At the r²SCAN+rVV10 level, cadmium chloride (CdCl2) in R-3m (at T = 300 K) shows a cubic forces at classical thermal displacements percent of harmonic of 25, a four phonon percent of heat carrying phonons scattering of 14 and a tunnelling percent of conductivity of 5.